Crystal  Symmetry  Method  Result
Fr2RbYBr6  Fm-3m  r2SCAN+rVV10  splitting of the top two valence bands 0.00 eV
NaLuRuH6  F-43m  r²SCAN  highest H NQR frequency 0.050 MHz
V12Zn3Si  Pmmm  r²SCAN  maximum sphere-projected spin moment 1.23 μB; energy difference E_non-AM − EAM between the most stable non-altermagnetic and altermagnetic orders -12 meV per magnetic atom
Sc5HfAu6  Immm  r²SCAN  density of states at the Fermi energy 0.62 per eV per atom
Cu6Zn2Al  C2/m  r²SCAN  hyperbolic window width 0.00 eV; average interband contribution to Im(ε) in the 800–2500 nm range 18
Y4Bi2AsSe  P2/m  r2SCAN+rVV10  imaginary part of the interband dielectric function at 0.5 eV 1.6; imaginary part of the interband dielectric function at 0.75 eV 0.99; imaginary part of the interband dielectric function at 1 eV 4.0; imaginary part of the interband dielectric function at 1.25 eV 5.8; imaginary part of the interband dielectric function at 1.5 eV 7.4; imaginary part of the interband dielectric function at 2 eV 8.5
ZnIn14Sn  P4/mmm  r²SCAN  imaginary part of the interband dielectric function at 3 eV 4.3; imaginary part of the interband dielectric function at 5 eV 0.87
NaNpCl6  C2/m  r2SCAN+rVV10  electron effective mass perpendicular to the ab plane 5.6 m₀; electron mass parallel to the a-axis 10 m₀; electron effective mass along the b axis 12 m₀
Bi2NiMnO6  R3  HSE06  theoretical band gap Eg 2.17 eV
Rh2PtSn  P4/mmm  r²SCAN  optical absorption per unit volume of a small spherical particle in water between 400 and 700 nm 11 μm²/μm³; optical absorption per unit volume of a small spherical particle in water between 700 and 1350 nm 3.4 μm²/μm³
Tl3LaY2Te6  C2/m  r2SCAN+rVV10  effective hole mass along the ab-plane normal 0.19 m₀; hole mass along the b-axis 0.29 m₀; effective mass of holes in the a direction 0.29 m₀
Na2Al2Si3O10·2H2O  Fdd2  r²SCAN  electron effective mass along [001] 0.52 m₀; electron mass parallel to the a-axis 0.53 m₀; electron effective mass along the b axis 0.53 m₀